Calculated properties

Crystal  Symmetry  Case  Theory  Remark  Result
tetragonal ordered In0.5Al0.5P  P-4m2  Pb_In center  r2SCAN with HSE06 band edges  spin-orbit coupling matters here, and is left out; this method missed its lab check  transition level above valence band (+1/0) 1.43 eV; transition level below conduction band (+1/0) 0.83 eV; transition level above valence band (0/-1) 1.85 eV; transition level below conduction band (0/-1) 0.42 eV
Mn-for-Al substitution at the Σ11 (113) symmetric [1-10] tilt GB in Al3Sc (L1_2)  -  one solute per 1.11 nm² of GB, occupying the Al site that is most compressed  r2SCAN  not checked against measurements  segregation energy from a substitutional site in bulk Al3Sc (negative if bound) 0.16 eV
amorphous oxide of In and Zn in the atomic ratio 5:1  -  In atom (bonded to 6 O at 2.07 to 2.58 Å), sample 4, generated by quenching, no defect introduced  r2SCAN  such values missed their lab check, which had only other elements; a learned potential made the glass  quadrupole coupling C_Q of ¹¹⁵In 160 MHz; field-gradient asymmetry η 0.67
the reaction Al(C2H5)3* → Al(C2H5)2* + C2H5* on Al/Ir-terminated IrAl(110) precovered with 9.8 F per nm²  -  1.02 nm² cell  harmonic transition-state theory on RPBE//rev-vdW-DF2  the surface itself rearranges; an adsorbed state may be short-lived; it may split as it lands; the layer has a lower arrangement that the search missed; the saddle has no imaginary mode on a rigid slab; the search may have missed a lower arrangement of the layer; may include a further rebuilding of the surface; may be too fast, as any rise to the separated fragments isn't counted  log10 of the forward rate constant in s⁻¹ (200 °C) 12.5; log10 of the forward rate constant in s⁻¹ (300 °C) 12.5; log10 of the forward rate constant in s⁻¹ (400 °C) 12.5
Langmuir–Hinshelwood reaction of Ta(CH3)2(NH2)Cl2* with H* yielding Ta(CH3)(NH2)Cl2* and CH4* on N-terminated epsilon-TaN(10-11)  -  -  r2SCAN+rVV10//rev-vdW-DF2  the same calculation in rev-vdW-DF2 missed its lab check; a bond is so stretched that an adsorbate may be little more than its pieces; the barrier may be far too high, as the path may not begin at the reactant's lowest pose  activation barrier from the separately adsorbed reactants 1.75 eV
hexagonal SiC  P6_3mc  silicon interstitial at an a-type edge dislocation threading along [0001], 4H polytype, b = 1/3⟨11-20⟩, line direction [0001], slip plane (1-100), lowest-energy core found, defect spacing 10.1 Å along the line  r2SCAN  -  distance of its best site from the core's centre (charge 0) 0.2 Å; excess Voronoi volume of its best site in the clean core (charge 0) 21.8 %
*SiH3SiH2 decomposition to *SiH3 + *SiH2 over the Ni/Si-terminated (010) facet of NiSi (lattice constants b < a < c)  -  -  harmonic transition-state theory on optB88-vdW//rev-vdW-DF2  the same calculation in rev-vdW-DF2 missed its lab check on barriers; a pose with a barely broken bond is lower; further bonds break past the saddle  log10 of the backward rate constant in s⁻¹ (300 °C, per site at unit coverages) 5.8
GaAs  -  Zr_Ga center, ground-state configuration in each charge state  HSE06  -  lowest principal value of the elastic dipole (positive if it expands the crystal) (charge 0) 5.4 eV; middle principal value of the elastic dipole (positive if it expands the crystal) (charge 0) 5.4 eV; highest principal value of the elastic dipole (positive if it expands the crystal) (charge 0) 7.7 eV
reaction Cu(dmap)2* → Cu(CH3N(CH3)CH2C(CH3)O)(dmap)* + H* on Al-terminated θ-CuAl2(001) precovered with 15.9 Al per nm²  -  1.83 nm² cell, dmap: 1-dimethylamino-2-propoxide  RPBE//rev-vdW-DF2  the clean surface was searched harder than the layer; it binds differently on the clean surface  energy of the transition state less that on the clean surface, both relative to the gas 0.21 eV
*PtHF5 → *PtF5 + *H over Pt(111)  -  -  rev-vdW-DF2  this method puts whole depositions too far uphill  reaction energy (each species adsorbed separately) -0.18 eV
hydroxylated α-Al2O3(0001), with 15.3 bridging OH per nm²  -  reaction O-AlMeCl* + N2O → O-AlCl(OMe)* + N2 (oxidant's insertion; following O-H* + AlMe2Cl → O-AlMeCl* + CH4; the grafted Al is bonded to one O and two OH of the surface), 1.37 nm² cell  RPBE//r2SCAN+rVV10  not checked against measurements  adsorption energy before reaction (negative if bound) 0.08 eV; reaction energy (from the separated reactants to the separated products) -3.09 eV; reaction energy (from the separated reactants to the adsorbed products, before desorption) -3.04 eV; desorption energy of the gaseous product -0.05 eV
wurtzite GaN  P63mc  Be on Ga's site next to Mn on Ga's site, charge -1, spin 2, about Cs symmetry, nucleus: Mn with 4 N at 1.92 to 2.04 Å, part of the defect and with the most spin  DD-PBE0 on HSE06 geometries  transition-metal guests' couplings missed their lab check; the orbital term is left out, and may be large  isotropic ⁵⁵Mn hyperfine coupling a -95.0 MHz; axial ⁵⁵Mn hyperfine coupling b (A∥ = a + 2b) -24.4 MHz
amorphous phase of In-Ga-Zn-O with 3:1:1 cation stoichiometry  -  In atom (bonded to 6 O; 3.38 Å from the defect) at interstitial H (charge -1; as a hydroxyl; nearest metals In at 2.6 Å, Zn at 2.8 Å, In at 2.8 Å, In at 2.9 Å and In at 3.0 Å)  r2SCAN  not checked against measurements; a learned potential made the glass; it may ionize in a larger cell; metals trap two of the electrons, and in HSE06 such forms are almost never as stable as charge +1; includes a lasting rearrangement of the glass; without the cell's charged background, about 0.2 eV higher per unit of positive charge; with the core hole its sign may differ  initial-state In 1s binding-energy shift (relative to its element's mean in the defect-free film) -0.05 eV; initial-state In 1s binding-energy shift (relative to the same atom without the defect) -0.17 eV
cubic BN  F-43m  (C_N–V_B) defect complex, spin-1/2 center with charge -1, near-Cs symmetry  DD-PBE0 on HSE06 geometries  -  net spin on all the B atoms -0.01 electrons; net spin on all the C atoms -0.02 electrons; net spin on all the N atoms 1.03 electrons
exchange reaction C2H2O4 + [WO2(C2HO4)(C2O4)(H2O)]⁻ ⇌ H2O + [WO(C2HO4)(C2O4)2(H2O)]⁻ in aq. solution  -  ligand, in any protonation state: oxalate  ωB97M-V/C-PCM//B3LYP-D4 with no outer waters  not checked against measurements, and ωB97M-V/SMD's mean absolute error on binding constants is 9.3 log units  log10 of the equilibrium constant at 25 °C -3.2
amorphous oxide of In and Ga in the atomic ratio 2:1  -  O atom (bonded to 2 In and 1 Ga; 3.02 Å from the defect) at an O vacancy (charge 0; the missing O was bonded to 2 In and 2 Ga; nearest metals In at 1.7 Å, Ga at 1.7 Å, In at 2.1 Å, Ga at 2.9 Å and Ga at 3.6 Å)  r2SCAN  such values missed their lab check; a learned potential made the glass; includes a lasting rearrangement of the glass  quadrupole coupling C_Q of ¹⁷O -3.84 MHz; field-gradient asymmetry η 0.60